First-principles data

According to r²SCAN, MAX-phase Mo<sub>2</sub>GaC (temperature: 600 K) has a size of cubic forces relative to harmonic forces in per cent for classical thermal motion of 24, a 100 × τ<sub>4ph</sub>⁻¹/τ<sub>total</sub>⁻¹ for heat-carrying modes of 13 and a 100 × κ<sub>C</sub>/(κ<sub>P</sub> + κ<sub>C</sub>) of 5.
At the HSE06 with spin–orbit coupling level, holes in MgTiSiO5 (Cc) shows a maximum power factor divided by relaxation time at 300 K of 18 ×10¹⁰ W/(m K² s), a maximum power factor divided by relaxation time at 600 K of 24 ×10¹⁰ W/(m K² s) and a maximum power factor divided by relaxation time at 900 K of 24 ×10¹⁰ W/(m K² s).